an isolated pair of neutral Y and Nb atoms, lowest electronic state found, relative to the separate atoms by scalar-relativistic LDA (remark: not checked against measurements) → interaction energy (0.8 Å apart) 486.7 eV, interaction energy (0.9 Å apart) 305.6 eV, interaction energy (1 Å apart) 192.7 eV, interaction energy (1.1 Å apart) 121.0 eV, interaction energy (1.2 Å apart) 76.27 eV, interaction energy (1.3 Å apart) 47.35 eV